DFT results

tetragonal Mo5Si3 (I4/mcm)
functional: OFR2
ΔEf: -0.38 eV per atom
expt.: formation enthalpy -67 kcal/mol (T1 tetragonal)